Relaxed structures from a DFT study of these cases:
- bulk wurtzite Al0.86B0.14N; ordered alloy with zigzag chains of the rarer cation, stress-free
- bulk hcp Ti; stress-free
- a shorted capacitor of wurtzite Al0.86B0.14N (0001) between Ti(0001) electrodes; 8 cation planes thick, ordered alloy with zigzag chains of the rarer cation, hcp Ti strained to fit the film, single domain

They can include metastable forms, forms that only their symmetry keeps from distorting, and reference structures, such as a clean host or a free molecule. Many lattices were held, and may come from another functional. Learned potentials proposed many of the starting structures, and made any amorphous part.

A periodic stack of film and electrode (48 Al, 8 B, 56 N and 42 Ti atoms), relaxed in r2SCAN+rVV10 with its third lattice vector free:
154
Lattice="8.0151 0 0 -4.021 6.9563 0 -2.1793 2.3118 33.0942" pbc="T T T"
Al -1.079 6.114 0.015
B -3.599 6.855 0.175
N 0.345 0.122 1.688
N 5.317 1.078 1.769
N -0.48 3.103 1.817
N 4.639 4.041 1.808
N 1.82 5.064 1.826
N 2.323 1.873 1.885
N -1.188 6.203 1.896
Al 7.074 1.378 2.33
B 1.79 0.423 2.385
Al 4.092 2.353 2.366
Al 1.272 3.366 2.377
Al -1.661 4.43 2.381
Al 3.579 5.455 2.36
Al 0.631 6.406 2.368
N 1.638 0.38 4.047
N 7.151 1.263 4.244
N 4.12 2.386 4.247
N 0.622 6.402 4.243
N 1.313 3.425 4.25
N -1.612 4.361 4.251
N 3.613 5.604 4.263
B -3.836 7.064 4.736
Al 5.339 1.069 4.796
Al 2.358 1.984 4.773
Al -0.421 3.036 4.792
Al 4.654 4.097 4.795
Al 1.852 5.125 4.793
Al -1.146 6.087 4.769
N -3.699 7.094 6.444
N 5.342 1.075 6.663
N 2.338 1.863 6.683
N -0.456 3.104 6.659
N 4.624 4.047 6.662
N 1.835 5.085 6.664
N -1.203 6.201 6.678
B -2.252 7.36 7.148
Al -0.911 1.382 7.194
Al 4.103 2.346 7.209
Al 1.292 3.378 7.206
Al -1.653 4.424 7.204
Al 3.592 5.492 7.189
Al 0.617 6.404 7.208
N -2.393 7.331 8.853
N -0.866 1.267 9.102
N 4.122 2.389 9.083
N 1.316 3.435 9.077
N -1.616 4.353 9.073
N 3.609 5.608 9.098
N 0.614 6.397 9.076
B -3.856 7.06 9.537
Al 2.361 1.998 9.563
Al -1.143 6.069 9.571
Al 5.326 1.062 9.656
Al -0.416 3.046 9.65
Al 4.657 4.097 9.655
Al 1.846 5.13 9.656
N -3.681 7.094 11.265
N 5.329 1.058 11.524
N 2.33 1.835 11.487
N -0.456 3.125 11.518
N 4.628 4.033 11.525
N 1.825 5.087 11.529
N -1.222 6.22 11.5
B -2.207 7.37 11.613
Al -0.921 1.399 12.041
Al 4.098 2.33 12.129
Al 1.294 3.366 12.119
Al -1.658 4.436 12.143
Al 3.59 5.469 12.066
Al 0.606 6.403 12.16
N -0.849 1.238 13.932
N 4.132 2.388 13.986
N 1.359 3.431 13.965
N -1.571 4.368 14
N 3.639 5.626 13.971
N 0.585 6.385 14.028
B -3.836 7.069 14.166
N -2.432 7.349 14.275
Al 5.337 1.054 14.603
Al -0.366 3.012 14.576
Al 4.704 4.092 14.618
Al 1.864 5.127 14.628
Al 2.389 2.049 14.737
Al -1.157 6.065 14.752
N -0.325 2.962 16.409
N 1.326 8.014 16.438
N 4.765 4.038 16.455
N 1.913 5.063 16.48
N -1.129 6.076 16.68
Al 4.128 2.366 17.137
Al 1.408 3.309 17.155
Al -1.508 4.237 17.212
Al 3.664 5.353 17.239
Al 0.751 6.389 17.228
Al -0.983 1.407 17.276
B -2.159 6.653 17.604
Ti -3.713 6.978 19.258
Ti 2.512 1.977 19.375
Ti 1.996 5.014 19.42
Ti -0.315 3.044 19.53
Ti 4.848 3.885 19.48
Ti -0.892 5.891 19.455
Ti 1.337 7.906 19.548
N 0.863 1.604 20.516
N 2.608 6.589 20.546
Ti -4.843 8.207 21.618
Ti 4.239 2.274 21.722
Ti 1.444 3.273 21.668
Ti -1.605 4.38 21.715
Ti 3.72 5.229 21.664
Ti 0.875 6.071 21.696
Ti -1.854 7.358 21.662
Ti -0.216 4.191 24.042
Ti -2.637 6.096 24.03
Ti 2.004 2.099 24.076
Ti 4.84 3.267 24.122
Ti 2.423 5.141 24.087
Ti 0.124 7.25 24.069
Ti -4.931 8.134 24.184
Ti 3.1 3.484 26.214
Ti 0.218 2.6 26.28
Ti -1.942 4.437 26.273
Ti 0.746 5.647 26.302
Ti -4.208 6.502 26.307
Ti -1.638 7.438 26.307
Ti 1.348 8.361 26.323
Ti 0.133 4.382 28.621
Ti 2.308 6.399 28.65
Ti -2.014 2.497 28.731
Ti 3.048 3.312 28.742
Ti -2.613 5.503 28.671
Ti -0.257 7.384 28.695
Ti -3.332 8.177 28.656
N 1.881 4.677 29.734
Ti 3.604 5.122 30.84
Ti 1.317 3.055 30.903
Ti -2.066 7.083 30.907
Ti -5.025 8.08 30.923
Ti -1.595 4.079 30.958
Ti 0.733 5.827 30.953
Ti 0.262 9.079 30.951
N 4.71 3.835 32.245
N -1.056 5.709 32.37
N -3.825 6.79 32.406
N -1.525 8.653 32.406
N -0.567 2.683 32.499
N 1.453 8.102 32.629
Al 3.014 3.461 32.956
Al 0.231 4.386 33.048
Al 2.352 6.359 32.977
Al -0.269 7.343 33.038
Al -2.749 5.399 33.051
